Q: What does HSE give for a lead substitutional on platinum (site 2 of 3) in PtNiAl₃ (P3m1) (1 in every 12 substituted)?
A: The density of states within about 0.4 eV of the Fermi level is 0.178 states/eV per atom.

Q: What does r²SCAN give for a bromine substitutional on tellurium (next to 1 Bi and 5 Sb) in a sheet of BiSb₃Se₄Te₂ (1 in every 4 substituted) (remark: doubtful)?
A: The net spin moment of the cell is 0.333 μB and the largest spin moment on one atom is 0.031 μB.

Task: estimate the r²SCAN result for a (100) slab of NbPt₂ (Immm) (7.0 Å thin film).
Answer: surface energy 2.40 J/m2

Task: estimate the r²SCAN result for Ni substituting for Co in CuCoGaO4 (Imma) (1 in 4) (remark: not the ground state).
Answer: largest spin moment on one atom 2.756 μB